Computed values

Formula  Symmetry  Case  Theory  Remark  Result
bare (111)-oriented nickel surface  -  surface Ni atom (bonded to 9 Ni, and to Cl and Mo of the adsorbate; 0.1 Å above the adsorbate-free surface's top heavy atom; one of 2 alike) beside the adsorbed product of the step MoCl5 → MoCl4* + Cl*, θ = 1.20 nm⁻²  RPBE ΔSCF on r²SCAN+rVV10 geometries  its lab check passed, but had no case like this; its calibration, in a metal, may not carry over; the product may have lower forms; about the mean of a spin-split line  Ni 2p3/2 core-level binding energy relative to EF (calibrated against one experimental peak) 851.95 eV
AlSb (aluminum antimonide)  #216  O at the Sb position, q = +1, O relaxed off-site, no electron–phonon scattering, defect density 1e20 cm⁻³  PBEsol (partly with r²SCAN force constants) + T-matrix and Boltzmann transport  the same calculation in r2SCAN missed its lab check on dopants that give free carriers; the defect's scattering is probably a little low  kL (T = 300 K, boundary scattering length 20 nm) 2.74 W/m-K; kL (T = 300 K, boundary scattering length 100 nm) 4.24 W/m-K; kL (T = 300 K, boundary scattering length 1000 nm) 6.42 W/m-K
suspended 6-cation-layer-thick TiO₂ membrane cut parallel to the (101) plane of anatase (I41/amd)  -  2×1 supercell, non-passivated, 2 Y_Ti and 1 V_O in each 39 Å² cell, dopants placed in the outermost cation layer  r²SCAN+rVV10  not checked against measurements  mean bond-vector displacement upon doping in cation plane 1 from the face nearest the dopants 0.86 Å; mean bond-vector displacement upon doping in cation plane 2 from the face nearest the dopants 0.16 Å; mean bond-vector displacement upon doping in cation plane 3 from the face nearest the dopants 0.06 Å; mean bond-vector displacement upon doping in cation plane 4 from the face nearest the dopants 0.03 Å; mean bond-vector displacement upon doping in cation plane 5 from the face nearest the dopants 0.01 Å; mean bond-vector displacement upon doping in cation plane 6 from the face nearest the dopants 0.01 Å
HCOOH* dissociation into HCO* and OH* on Mo(110) with 3.6 preadsorbed PF₃ per nm²  -  surface cell area 1.12 nm²  harmonic transition-state theory on RPBE//rev-vdW-DF2  -  log10 of the forward rate constant in s⁻¹ at 200 °C 11.8; log10 of the forward rate constant in s⁻¹ at 300 °C 12.1; log10 of the forward rate constant in s⁻¹ at 400 °C 12.3; log10 of the backward rate constant in site⁻¹ s⁻¹ at 300 °C and unit coverages -3.7